Simulation summary

An unsupported (100) film with a thickness of 0.77 nm, made of orthorhombic NiSi (space group Pnma, No. 62) (12 atomic layers, both faces Si-terminated and cut 0.87 Å above the next Ni layer, with 5.4 F atoms/nm² adsorbed in an ordered layer on the top face) was studied in r2SCAN meta-GGA, where its height of F above the film's highest atom equals 1.55 Å and its shortest distance from adsorbed F to Si equals 1.60 Å.
Within r2SCAN meta-GGA, an unsupported (001) film with a thickness of 0.64 nm, made of orthorhombic TiSi2 (space group Fddd, No. 70) (with a the shortest axis and c the longest, 3 atomic layers, with 5.1 F atoms/nm² adsorbed in an ordered layer on the top face) (remark: magnetic here, unlike the bulk, perhaps spuriously) is found to have a height of F above the film's highest atom of 1.79 Å and a shortest distance from adsorbed F to Ti of 1.79 Å.
Within r2SCAN meta-GGA, an unsupported (111) film with a thickness of 1.18 nm, made of cubic Al3Sc (space group Pm-3m, No. 221) (5 atomic layers, with 3.5 F atoms/nm² adsorbed in an ordered layer on the top face) is found to have a height of F above the film's highest atom of 1.27 Å, a shortest distance from adsorbed F to Al of 1.81 Å and a shortest distance from adsorbed F to Sc of 2.13 Å.
An unsupported (110) film with a thickness of 0.75 nm, made of cubic CoSi2 (space group Fm-3m, No. 225) (4 atomic layers, with 5 F atoms/nm² adsorbed in an ordered layer on the top face) was studied in r2SCAN meta-GGA, where its height of F above the film's highest atom equals 1.51 Å and its shortest distance from adsorbed F to Si equals 1.64 Å.
An unsupported (10-10) film with a thickness of 0.7 nm, made of hexagonal Ru (space group P6_3/mmc, No. 194) (6 atomic layers, both faces Ru-terminated and cut 0.78 Å above the next layer, with 8.7 F atoms/nm² adsorbed in an ordered layer on the top face) was studied in r2SCAN meta-GGA (remark: magnetic here, unlike the bulk, perhaps spuriously), where its height of F above the film's highest atom equals 1.79 Å and its shortest distance from adsorbed F to Ru equals 1.87 Å.
An unsupported (100) film with a thickness of 1.14 nm, made of cubic Rh (space group Fm-3m, No. 225) (6 atomic layers, with 6.9 F atoms/nm² adsorbed in an ordered layer on the top face) was studied in r2SCAN meta-GGA, where its height of F above the film's highest atom equals 1.55 Å and its shortest distance from adsorbed F to Rh equals 2.08 Å.
Within r2SCAN meta-GGA, an unsupported (110) film with a thickness of 2.95 nm, made of cubic RuAl (space group Pm-3m, No. 221) (14 atomic layers, with 7.9 F atoms/nm² adsorbed in an ordered layer on the top face) (remark: magnetic here, unlike the bulk, perhaps spuriously) is found to have a height of F above the film's highest atom of 1.28 Å and a shortest distance from adsorbed F to Al of 1.97 Å.